tetragonal TiWCo₃Al₃ [P4̄m2], nickel substitutional on cobalt (next to 4 Al, 4 Co and 4 W), 1-in-12 replacement by hybrid DFT (HSE06) -> density of states N(E) averaged over approximately E_F ± 0.4 eV 0.272 states/eV per atom, spin polarization near E_F -22.22 %, total spin magnetic moment of the cell 25.93 μB, maximum local spin moment 2.175 μB
Ti4Sn2CP [P-3m1] by TM -> density of states N(E) averaged over approximately E_F ± 0.4 eV 0.593 states/eV per atom